[r2SCAN+rVV10] MoCl5 on a-Al2O3 with 7.2 F per nm², coverage 0.90 × 10¹⁴ cm⁻², molecular state (remark: one small patch, and a learned potential made the glass; the surface is metastable, as it has a lower form; at best metastable, as a reacted form is lower in r2SCAN+rVV10): shortest bond from adsorbate Cl to surface Al = 2.29 angstrom, shortest bond from adsorbate Mo to surface F = 2.26 angstrom, largest Mo-Cl bond length change upon adsorption = 0.405 angstrom
[rev-vdW-DF2] Al(CH3)2ClF on Al-terminated D0₂₃-ZrAl3(110): shortest Cl–Al bond length between adsorbate and surface = 2.39 angstrom, shortest F–Al bond length between adsorbate and surface = 1.85 angstrom, maximum Al-C bond length within the adsorbate = 1.96 angstrom, Al–Cl bond length in the adsorbate = 2.31 angstrom, Al–F bond length in the adsorbate = 1.82 angstrom
[rev-vdW-DF2] AlCl3* on Al3Ta(110) (Al-terminated) with 5.7 I per nm² pre-adsorbed, slab cell with a surface area of 1.4 nm²: shortest Cl–Al bond length between adsorbate and surface = 2.47 angstrom, maximum Al-Cl bond length within the adsorbate = 2.24 angstrom
[rev-vdW-DF2] adsorbed Al(CH3)2Cl2 on θ-CuAl2(101) with mixed Al/Cu termination: shortest Cl–Al bond length between adsorbate and surface = 2.37 angstrom, maximum Al-C bond length within the adsorbate = 1.96 angstrom, maximum Al-Cl bond length within the adsorbate = 2.36 angstrom